Compound & Space group & Case & Functional & Remark & Result \\
\hline
trigonal yttrium copper arsenide YCu$_2$As$_2$ & No. 164 & (11$\bar{2}$0)-oriented surface, d$_{slab}$ = 4.0 Å & r²SCAN & - & density of states within about 0.2 eV of the Fermi energy 0.598 states/eV per atom \\
monoclinic calcium platinum palladium boride Ca$_3$Pt$_6$PdB$_2$ & No. 12 & neutral platinum vacancy (12-fold site), simulation box of 36 atoms & r2SCAN-L & - & density of states within about 0.4 eV of the Fermi energy 0.276 states/eV per atom \\
tetragonal MgRh$_4$Zn$_2$In intermetallic & No. 123 & substitutional aluminum impurity at the magnesium site, 1/4 substitution & HSE & - & ΔE$_{sub}$ -1.79 eV \\
monoclinic Ga$_6$NSbP$_2$As$_2$ & No. 6 & - & r²SCAN & - & average nearest-neighbor distance around P (CN = 4) 2.360 Å; average nearest-neighbor distance around Sb (CN = 4) 2.555 Å \\
Ru$_3$Ga$_2$Al intermetallic & - & slab cut parallel to the (010) plane, ~13 Å slab cut parallel to {110} of the cubic parent structure, with Ge occupying the outermost Ga sites & r²SCAN & - & vacuum work function 4.61 eV \\
orthorhombic PtAu$_5$ intermetallic & No. 65 & (010)-oriented surface, d$_{slab}$ = 6.0 Å & r2SCAN+SOC & - & density of states within about 0.2 eV of the Fermi energy 0.303 states/eV per atom \\
tetragonal magnesium tin nitride (MgSnN$_2$) & No. 122 & (110)-oriented surface, d$_{slab}$ = 8.5 Å & HSE & - & electron affinity χ 3.98 eV \\
tetragonal hafnium nitride Hf$_4$N$_5$ & No. 87 & - & GGA-PBEsol & - & volume per atom 12.3 Å³/atom \\
strontium dithionate (SrS$_2$O$_6$) & - & substitutional chlorine impurity at the sulfur site in a sheet, x_Cl = 25% & HSE & doubtful & ionization energy 7.50 eV \\
Ba3CaNi & R-3m & Al substituting for Ni, 1 in 7 & GAM & - & density of states within about 0.4 eV of the Fermi energy 1.084 states/eV per atom \\
In3Al3B2N8 & Cmm2 & neutral Al vacancy (site 2 of 2), 32-atom cell & r²SCAN & - & average displacement of first-nearest-neighbor atoms away from the defect site 0.256 Å; greatest distance moved by any host atom 0.307 Å \\
tetragonal Nb$_5$Mo$_4$ intermetallic & No. 139 & (110)-oriented surface, d$_{slab}$ = 20.4 Å & HSE & - & vacuum work function 4.59 eV \\
orthorhombic ordered Cd$_{0.125}$Zn$_{0.875}$O & No. 25 & - & GGA-PBEsol & - & calculated widest gap in the density of states around E$_F$ 0.381 eV; calculated HOMO-LUMO gap 0.381 eV \\
orthorhombic rubidium silver oxide RbAgO$_2$ & No. 47 & - & SevenNet-l3i5 (machine-learned potential) & - & volume per atom 18.8 Å³/atom \\
orthorhombic CuZn$_3$Ga intermetallic & No. 63 & (010)-oriented surface, d$_{slab}$ = 11.5 Å & HSE & - & vacuum work function 4.00 eV \\
tetragonal MoNi$_9$Al$_2$ intermetallic & No. 123 & substitutional manganese impurity at the nickel site (site 4 of 4), x_Mn = 5.56% & GGA-PBEsol & - & lattice constant a 3.559 Å; length of lattice vector c 10.54 Å; doped-site bond distance d$_{avg}$, averaged over the 12 nearest neighbours 2.514 Å; volumetric strain based on volume per atom 0.442 % \\
monoclinic scandium indium sulfide Sc$_6$InS$_4$ & No. 11 & neutral antisite indium on the sulfur sublattice (site 2 of 2), simulation box of 44 atoms & BEEF-vdW & - & density of states within about 0.4 eV of the Fermi energy 0.589 states/eV per atom \\
W2C & P-31m & Au substituting for W, 1 in 18 & r²SCAN & - & ΔE$_{sub}$ 2.56 eV \\
cubic TaIrZn$_2$ intermetallic & No. 216 & (110)-oriented surface, d$_{slab}$ = 8.7 Å & HISS & doubtful: it includes the strain energy of another functional's geometry & surface formation energy 2.19 J/m2 \\
orthorhombic cesium phosphide Cs$_2$P$_3$ & No. 69 & - & vdW-DF3-opt1 & - & calculated E$_{gap}$ 0.70 eV \\
CuGeP2 & I-42d & - & r2SCAN+D3(BJ) & - & density of states within about 0.2 eV of the Fermi energy 0.482 states/eV per atom \\
NbRuGe & P-6m2 & - & r²SCAN & - & volume per atom 15.4 Å³/atom \\
trigonal potassium scandium tantalum oxide K$_3$ScTa$_2$O$_9$ & No. 164 & neutral oxygen vacancy (next to 2 Ta), simulation box of 30 atoms & HSE & - & density of states within about 0.4 eV of the Fermi energy 0.292 states/eV per atom \\
tetragonal ordered Sc$_{0.875}$In$_{0.125}$N & No. 123 & - & HSE & - & calculated widest gap in the density of states around E$_F$ 1.058 eV; calculated HOMO-LUMO gap 1.058 eV \\
orthorhombic yttrium iridium boride YIr$_2$B$_2$ & No. 70 & (010)-oriented surface, d$_{slab}$ = 4.6 Å & r2SCAN+SOC & doubtful: it includes the strain energy of another functional's geometry & surface formation energy 1.98 J/m2 \\
rhombohedral Y$_8$GeSe$_3$S$_3$ & No. 166 & neutral selenium vacancy, supercell size: 30 atoms, reference: pure elements & HSE & doubtful: it includes the strain energy of another functional's geometry & E$_{form}$ 4.30 eV \\
tetragonal PdCu$_2$GeSe$_4$ & No. 121 & substitutional phosphorus impurity at the selenium site, 1/16 substitution & PBEsol+DMFT & - & largest persistent d-electron local moment in the paramagnet 0.190 μ_B; largest instantaneous d-shell moment m$_{inst}$ 0.855 μ_B \\
monoclinic GaSr$_2$SbP & No. 11 & - & r2SCAN+SOC & doubtful: it includes the strain energy of another functional's geometry & formation enthalpy -0.98 eV/atom \\
C15 Ir$_2$Yb & - & neutral interstitial nitrogen, simulation box of 24 atoms & r²SCAN & - & greatest distance moved by any host atom 0.419 Å \\
trigonal hafnium cobalt phosphide HfCo$_2$P$_2$ & No. 164 & - & rMS-RPBEl & - & density of states within about 0.2 eV of the Fermi energy 0.761 states/eV per atom \\
monoclinic BaPt$_2$GeBi & No. 11 & - & r²SCAN & - & formation enthalpy -0.75 eV/atom \\
tetragonal calcium magnesium germanide CaMgGe & No. 129 & neutral interstitial germanium, supercell size: 48 atoms, reference: pure elements & HSE & doubtful: it includes the strain energy of another functional's geometry & E$_{form}$ 1.68 eV \\